First-principles data

compound & space group & system & method & remark & isotropic ²⁷Al hyperfine coupling a [MHz] & axial ²⁷Al hyperfine coupling b (A∥ = a + 2b) [MHz] \\
\hline
aluminum nitride & - & Mn dopant on an Al site, charge +1, spin 3/2, about Cs symmetry, nucleus: Al with 4 N at 1.87 to 1.93 Å, 3.15 Å from the atom with the most spin, mean of 2 alike & DD-PBE0 on HSE06 geometries & the isotropic part lacks core polarization & 8.99 & 0.93 \\
alpha-Al2O3 & R-3c & C on Al's site next to C on Al's site, charge +3, spin 1/2, about C1 symmetry, nucleus: Al with 5 O at 1.82 to 1.99 Å, 1.99 Å from the atom with the most spin & HSE06 & the isotropic part lacks core polarization & -13.3 & 0.98 \\